Computed values

We ran r²SCAN+rVV10 on a neutral S atom on C's site in H/diamond(111) (0.88 nm² cell) (remark: this method missed its lab check; a carrier lies partly on the slab's underside; its electronic state is in doubt) and found that its ΔE_seg from layer 8 to the top layer (negative values favour segregation) is -5.60 eV, its E_seg, L8 → L4 (negative if favorable) is -0.14 eV and its ΔE_seg, L8 → L1 plus desorption of that site's H as ½ H2 (negative if favourable) is -5.98 eV.
When a neutral Si atom on As's site in c(4×4)β reconstruction of clean GaAs(001) (1.28 nm² cell) is calculated with RPBE//r²SCAN+rVV10 (remark: r2SCAN+rVV10 missed its lab check), the ΔE_seg from layer 8 to the top layer (negative values favour segregation) is -0.42 eV, the segregation energy from the eighth atomic layer to the second atomic layer (a fourfold site next to two anions) (negative if favourable) is -0.39 eV, the segregation energy from the eighth atomic layer to the second atomic layer (a threefold site next to one anion) (negative if favourable) is 0.03 eV, the E_seg, L8 → L4 (negative if favorable) is 0.17 eV and the segregation energy from the eighth atomic layer to the sixth atomic layer (negative if favourable) is 0.08 eV.